C diffusion along the coincidence interface of Mo(110) with TiN(001), matched at 12:10 surface cells, rotated by 26.2°, TiN strained by -1.9% and -4.1%
functional: GGA-PBEsol
remark: the same calculation in r2SCAN missed its lab check; an idealized interface
interstitial C E<sub>m</sub> ∥ [-111]: 2.35 eV
interstitial C E<sub>m</sub> ∥ [1-12]: 2.35 eV

C diffusion along the coincidence interface of Cu(111) with β-Si3N4(0001), matched at 9:1 surface cells, rotated by 0°, Si3N4 strained by -0.3% and -0.3%
functional: GGA-PBEsol
remark: the same calculation in r2SCAN missed its lab check; an idealized interface
interstitial C E<sub>m</sub> ∥ [-101]: 1.62 eV
interstitial C E<sub>m</sub> ∥ [1-21]: 1.62 eV